Simulation summary

Q: What does optB88-vdW give for NbMo2Pt2Ga6 (No. 8) (remark: doubtful: it includes the strain energy of another functional's geometry)?
A: The formation energy is -0.2 eV/atom.